Simulation summary

formula & case & theory & remark & result \\
\hline
Ga vacancy with added 3 H near the interface of amorphous SiO2 on amorphous InGaZnO4 (model 2) & z = 2.4 Å into amorphous InGaZnO4, with z = 0 at interface 1 & DFT (r2SCAN) & one site in one model; this method missed its lab check & O–H bond length in charge state 0 0.984 Å; harmonic O-H stretch frequency at charge 0 3392 cm-1; O-H stretch wavenumber with anharmonic correction, charge 0 3122 cm-1; harmonic ν̃(O–D) for defect charge 0 2469 cm-1; anharmonic ν(O-D), q = 0 2328 cm-1 \\
near-interface N_O plus H in an a-Al2O3/a-InGaZnO4 stack & z = 2.5 Å into amorphous InGaZnO4, with z = 0 at interface 1 & DFT (r2SCAN) & one site in one model; the passivant doesn't stay bonded at the defect; this method missed its lab check & O–H bond length in charge state +4 0.982 Å; harmonic O-H stretch frequency at charge +4 3438 cm-1; O-H stretch wavenumber with anharmonic correction, charge +4 3209 cm-1; harmonic ν̃(O–D) for defect charge +4 2503 cm-1; anharmonic ν(O-D), q = +4 2381 cm-1 \\